Crystal; Case; Functional; Remark; Result
amorphous SiO2 with a surface OH density of 4.1 nm⁻²; gain peak (mostly the umbrella of CH3 bonded to Si) in the infrared difference spectrum (after less before, reacting groups only, field normal to the surface, 20 cm-1 line width) of the step O-H* + SiMe3Cl → O-SiMe3* + HCl, 1.5 nm² supercell; r2SCAN+rVV10; "such values missed their lab check in r2SCAN+rVV10; one small patch, and a learned potential made the glass; the product may have lower forms"; harmonic wavenumber 1279 cm-1
Co/Si-terminated CoSi2(110) with one Si atom in the outermost plane replaced by C; C moves off-site on relaxation; rev-vdW-DF2; this method missed its lab check on pure metals; "substitution energy (C taken from gaseous CH4 minus 2 H2, Si returned to solid Si) 3.38 eV; segregation energy (from the like site 3.8 Å deep, negative if this site is favored) -0.34 eV"
protolytic cleavage of a ligand from Al(CH3)3 by HN(CH3)2 yielding Al(N(CH3)2)(CH3)2 and CH4 in the gas phase; -; ωB97M-V//ωB97X-D3(BJ); this method missed its lab check on activation energies; activation enthalpy at 298 K (from separated reactants, singlet path) 9.1 kJ/mol
In-Ga-O in the amorphous phase (In:Ga at. ratio 1:5); "Ga atom (neighbours O at 1.81, 1.82, 1.85 and 1.91 Å; nearest metal Ga at 3.17 Å; 2.41 Å from the defect) at interstitial H (charge +1; as a hydroxyl; nearest metals Ga at 2.3 Å, Ga at 2.4 Å, Ga at 2.5 Å, In at 3.1 Å and In at 3.2 Å)"; DFT-r2SCAN; "not checked against measurements; a learned potential made the glass; without the cell's charged background, about 0.2 eV higher per unit of positive charge; with the core hole its sign may differ"; "initial-state Ga 1s binding-energy shift (relative to its element's mean in the defect-free film) -0.06 eV; initial-state Ga 1s binding-energy shift (relative to the same atom without the defect) 0.34 eV"